Calculated properties

## KLi3SiO4 (space group P1)
DFT (r2SCAN) results
magnetic moment: 0.00 μB/atom

## Na5Ba2Sb3 (space group I4/mmm)
DFT (r2SCAN) results
volume: 31.7 Å³/atom

## crystal of ZnTe grown under hydrogen at 10^0 bar, anion share 0.31 and a temperature of 1000 °C, with phosphorus doping of 10^17.62 per cm³
VASP (PBEsol) results
log10 of the holes per cm³: 18.63
acceptor level: 0.0447 eV
log10 of the solubility per cm³: 20.28
supersaturation: -1.07 eV

## half-Heusler CaAuBi
r²SCAN+rVV10 results
density: 9.15 g/cm³
energy above competing phases: -109 meV/atom
cohesive energy: 3.65 eV/atom
states at Fermi level: 0.09 per eV per atom